First-principles data

With rSCAN, we obtain for Na substituting for Li in LiBaSb (P63/mmc) (1 in 8) (remark: doubtful: it includes the strain energy of another functional's geometry) a substitutional energy of 0.5 eV.
With GGA-PBEsol, we obtain for a Ti dopant on a Zr site (TiZr) (13-fold site) in Fe₂Zr₃Si₄ (C2/m) (1 in every 9 substituted) a density of states within about 0.4 eV of the Fermi energy of 0.582 states/eV per atom.
Calculations on the (112̄0) surface of Co₃Al₄ (R3m) (4.1-Å-thick slab) with r²SCAN yield a calculated energy gap of 0.0 eV.
Calculations on La₅Au (P4/mmm) with r²SCAN yield a ΔEf of -0.3 eV/atom.